First-principles data

Crystal	Space group	Theory	Result
W2MoCrN4	P-6m2	PBEsol	atomic volume 9.4 Å³/atom
Sc3Ga4AlAs8	Pm	HSE06	ρ_calc 4.297 g cm⁻³; average nearest-neighbour interatomic distance 2.493 Å; unit cell dimension a 6.821 Å; length of lattice vector b 4.101 Å; lattice parameter c 14.37 Å; cell angle beta (conventional cell) 90.07 °